First-principles data

Within r2SCAN, AgZr2B2 [P63/mmc] is found to have a volume of 14.6 Å³ per atom.
AuCsTeO5 [C2/m] was studied in HSE06, where its calculated minimum direct band gap equals 4.17 eV.
Within HSE06, ilmenite magnesium metastannate is found to have a calculated minimum direct band gap of 4.77 eV.
Within HSE06, CaCO3 [P-62c] is found to have a calculated band gap of 6.41 eV.
Cu2ScYGe2 [P-3m1] was studied in r2SCAN, where its calculated band gap equals 0.00 eV.
Within PBEsol, at 300 K with vibrations, AlSc2 [P63/mmc] is found to have a mean atomic volume at T = 300 K from the PBEsol functional with lattice vibrations of 20.90 Å³ per atom.
Within r²SCAN+rVV10, dicobalt phosphide [Pnma] is found to have a magnetic moment of 0.00 Bohr magnetons per atom.
tetragonal barium peroxide [I4/mmm] was studied in r2SCAN, where its E_form equals -2.09 eV atom⁻¹. When BaO2 (I4/mmm) is measured, the formation enthalpy is -629.7 kJ/mol (298 K).